Formula & Symmetry & Theory & Magnetic moment [μ_B/atom] \\
\hline
La$_{2}$BiH$_{3}$ & C2/m, no. 12 & HSE06 & 0.0 \\